When rhombohedral MoRh (R-3m) is calculated with DFT (PBEsol), the DOS within ~0.2 eV of E<sub>F</sub> is 0.892 states/eV per atom and the Fermi velocity averaged over the Fermi surface is 6.061 10⁵ m/s. We ran DFT (LDA) on MgCdCu2O4 (P4mm) (at 2.5 GPa) and found that its DOS within ~0.2 eV of E<sub>F</sub> is 0.313 states/eV per atom.